compound & system & theory & remark & highest harmonic eigenfrequency of the guest with the glass immobilised [cm-1] & 2nd highest guest harmonic frequency in the frozen-host approximation [cm-1] & harmonic vibrational frequency of the guest's 3rd highest mode with the glass atoms frozen [cm-1] & 4th highest harmonic eigenfrequency of the guest with the glass immobilised [cm-1] & 5th highest harmonic eigenfrequency of the guest with the glass immobilised [cm-1] \\
\hline
densified SiO$_{2}$ glass & one CO molecule, TS geometry at one supercell's bottleneck, ringed by 9 Si and 9 O atoms and centred 2.12 Å from the nearest atom of the empty host, with a closest C–O contact of 2.38 Å & r2SCAN+rVV10 & the glass is a bond-switching model & 2150 & 420 & 290 & 270 & 250 \\